Formula & Symmetry & Case & Functional & Result \\
\hline
CuAu-ordered GaAlAs2 & P-4m2 & N on As's site, an ordered alloy & hybrid DFT (HSE06) & nearest-neighbour N–Al distance, charge state 0 1.97 angstrom; nitrogen displacement from the lattice site in the 0 charge state 0.05 angstrom \\
AlSb & - & N-for-Sb substitution & hybrid DFT (HSE06) & nearest-neighbour N–Al distance, charge state 0 2.06 angstrom; nitrogen displacement from the lattice site in the 0 charge state 0.01 angstrom; nearest-neighbour N–Al distance, charge state -1 2.03 angstrom; nitrogen displacement from the lattice site in the -1 charge state 0.02 angstrom \\